First-principles data

At the r²SCAN+rVV10 level, ZnRhF₆ in R-3 (+0.8% (0001) biaxial strain) shows a magnetic moment of 0.12 Bohr magnetons per atom.
At the HISS level, Si₅C₃Ge₂ in I-4m2 (+0.8% (001) biaxial strain) (remark: doubtful) shows a total energy per atom referenced to zero strain of 1.840 meV per atom.
At the HSE06+BSE level, AgAlS2 in R-3m shows an index of refraction at 589 nm (excitons included) of 2.920. In experiments on AgAlS2 (chalcopyrite, I-42d), the refractive index is 2.3.
At the HISS+SOC level, platinum pernitride (PtN₂) in Pa-3 shows a volume per atom of 9.0 Å³ per atom.
According to GGA-PBEsol, LaCoSi in P4/nmm has a volume per atom of 19.1 Å³ per atom.
At the GGA-PBEsol level, KNa₂P in Fm-3m (remark: without LO-TO splitting) shows a top zone-centre optical mode of 168 cm⁻¹.
According to r²SCAN, Mg₂Hg₄Se₃S₃ in P1 (remark: without LO-TO splitting) has a top zone-centre optical mode of 351 cm⁻¹.
At the DFT-LDA level, Ba2AlSi in Amm2 shows a DOS within ~0.2 eV of E_F of 0.869 states/eV per atom and a ⟨v_F⟩ of 2.216 10⁵ m/s.